Formula  Symmetry  Method  E_form [eV/atom]
monoclinic Fr3NbF7  Cm  r²SCAN  -3.12
monoclinic NdYNBr3  C2/m  r²SCAN+rVV10  -2.12
monoclinic Ra4IrI4  C2/m  r²SCAN+rVV10  -1.36
tetragonal Zr5Ru4Pt  P4/mmm  r²SCAN  -0.75
cubic EuNiH3  Pm-3m  r²SCAN  -0.50
Nb9Pt4Ge  I4/mcm  r²SCAN  -0.54
orthorhombic Y3Rh3Ga  Cmcm  r²SCAN  -0.89
monoclinic Mn3Au5  C2/m  r²SCAN  -0.26
KNiCoCl6  P312  r²SCAN+U+rVV10  -1.15
monoclinic C10H22Cl4N2Pt  P21/c  r²SCAN+rVV10  -0.32
monoclinic Ba2CeMg2Bi4  C2/m  r²SCAN+rVV10  -0.93
tetragonal TiVGe  I4/mmm  r²SCAN  -0.64
tetragonal Sc2GaSi2  P4/mbm  r²SCAN  -0.68
monoclinic Ba2In2SnBi4  C2/m  r²SCAN+rVV10  -0.53
hexagonal Ti3Cu4Sn2  P-62m  r²SCAN  -0.13
Ni4Rh3  C2/m  r²SCAN  0.02
rhombohedral Rb6OCl4  R-3c  r²SCAN+rVV10  -1.98
VP4O12  C2/c  r²SCAN+U  -2.33
orthorhombic FeRhPt2  Cmmm  r²SCAN  -0.23
hexagonal SrZn2Ga3  P6/mmm  r²SCAN  -0.27
orthorhombic LaAuSi2  Cmcm  r²SCAN  -0.69
Ag3BSe4  Pmn21  r²SCAN  -0.07
hexagonal CoAl6Si2  P-62m  r²SCAN  -0.10
trigonal NaTlWF6  P-31c  r²SCAN+U  -2.64